Computed values

Task: estimate the DFT (r2SCAN) result for Hf2NiP (space group P21/m).
Answer: absorption cross section per unit volume of a small sphere in water from 400 to 700 nm 15 μm²/μm³ and absorption cross section per unit volume of a small sphere in water from 700 to 1350 nm 6.8 μm²/μm³

Task: estimate the DFT (r2SCAN) result for SrIrGe (space group P-6m2, hexagonal).
Answer: absorption cross section per unit volume of a small sphere in water from 400 to 700 nm 17 μm²/μm³ and absorption cross section per unit volume of a small sphere in water from 700 to 1350 nm 6.4 μm²/μm³

Q: What does DFT (r2SCAN) give for TiNiAuZn (space group F-43m, cubic)?
A: The absorption cross section per unit volume of a small sphere in water from 400 to 700 nm is 13 μm²/μm³ and the absorption cross section per unit volume of a small sphere in water from 700 to 1350 nm is 7.6 μm²/μm³.

Task: estimate the DFT (r2SCAN) result for Ba6Ir2Au (space group P-31m, trigonal).
Answer: absorption cross section per unit volume of a small sphere in water from 400 to 700 nm 23 μm²/μm³ and absorption cross section per unit volume of a small sphere in water from 700 to 1350 nm 8.6 μm²/μm³

Task: estimate the r²SCAN+rVV10 result for Ba3Mg2Bi4 (space group C2/m, monoclinic).
Answer: absorption cross section per unit volume of a small sphere in water from 400 to 700 nm 7.9 μm²/μm³ and absorption cross section per unit volume of a small sphere in water from 700 to 1350 nm 1.3 μm²/μm³

Task: estimate the DFT (r2SCAN) result for YMgSn2 (space group I-42m).
Answer: absorption cross section per unit volume of a small sphere in water from 400 to 700 nm 10 μm²/μm³ and absorption cross section per unit volume of a small sphere in water from 700 to 1350 nm 3.5 μm²/μm³

Q: What does DFT (r2SCAN) give for Hf2MoPt (space group Fm-3m, cubic)?
A: The absorption cross section per unit volume of a small sphere in water from 400 to 700 nm is 12 μm²/μm³ and the absorption cross section per unit volume of a small sphere in water from 700 to 1350 nm is 3.8 μm²/μm³.

Q: What does DFT (r2SCAN) give for Au2Ge3 (space group P63/mmc)?
A: The absorption cross section per unit volume of a small sphere in water from 400 to 700 nm is 12 μm²/μm³ and the absorption cross section per unit volume of a small sphere in water from 700 to 1350 nm is 2.7 μm²/μm³.

Q: What does DFT (r2SCAN) give for Rh2GaSn (space group P4/mmm)?
A: The absorption cross section per unit volume of a small sphere in water from 400 to 700 nm is 16 μm²/μm³ and the absorption cross section per unit volume of a small sphere in water from 700 to 1350 nm is 6.1 μm²/μm³.

Task: estimate the DFT (r2SCAN) result for Sr2Pt4As3 (space group I-4m2).
Answer: absorption cross section per unit volume of a small sphere in water from 400 to 700 nm 18 μm²/μm³ and absorption cross section per unit volume of a small sphere in water from 700 to 1350 nm 7.2 μm²/μm³

Task: estimate the DFT (r2SCAN) result for ordered Zr1.5Ti0.5In (space group Cmmm, orthorhombic).
Answer: absorption cross section per unit volume of a small sphere in water from 400 to 700 nm 15 μm²/μm³ and absorption cross section per unit volume of a small sphere in water from 700 to 1350 nm 4.3 μm²/μm³

Q: What does DFT (r2SCAN) give for ZrIr5Al4 (space group P4/mmm, tetragonal)?
A: The absorption cross section per unit volume of a small sphere in water from 400 to 700 nm is 14 μm²/μm³ and the absorption cross section per unit volume of a small sphere in water from 700 to 1350 nm is 8.2 μm²/μm³.

Task: estimate the DFT (r2SCAN) result for Zr3PtS (space group Cmcm, orthorhombic).
Answer: absorption cross section per unit volume of a small sphere in water from 400 to 700 nm 18 μm²/μm³ and absorption cross section per unit volume of a small sphere in water from 700 to 1350 nm 4.4 μm²/μm³

Task: estimate the DFT (r2SCAN) result for CaPd4CuSn2 (space group R-3m, rhombohedral).
Answer: absorption cross section per unit volume of a small sphere in water from 400 to 700 nm 29 μm²/μm³ and absorption cross section per unit volume of a small sphere in water from 700 to 1350 nm 6.4 μm²/μm³

Q: What does DFT (r2SCAN) give for TaCoNiRh (space group Pmmm, orthorhombic)?
A: The absorption cross section per unit volume of a small sphere in water from 400 to 700 nm is 6.7 μm²/μm³ and the absorption cross section per unit volume of a small sphere in water from 700 to 1350 nm is 2.0 μm²/μm³.

Task: estimate the DFT (r2SCAN) result for Mn2RuSi (space group F-43m, cubic).
Answer: absorption cross section per unit volume of a small sphere in water from 400 to 700 nm 11 μm²/μm³ and absorption cross section per unit volume of a small sphere in water from 700 to 1350 nm 4.5 μm²/μm³